DFT results

[r²SCAN] SnMoO4 in Cmmm: DOS at the Fermi level (SOC included) = 0.24 per eV per atom
[r2SCAN+rVV10] Rb2RhI2Br4 in Fmmm: DOS at the Fermi level (SOC included) = 0.45 per eV per atom
[r²SCAN] Mn2Pd8Sb in C2/m: DOS at the Fermi level (SOC included) = 0.35 per eV per atom
[r2SCAN+rVV10] La2GaBi4 in P-4m2: DOS at the Fermi level (SOC included) = 0.32 per eV per atom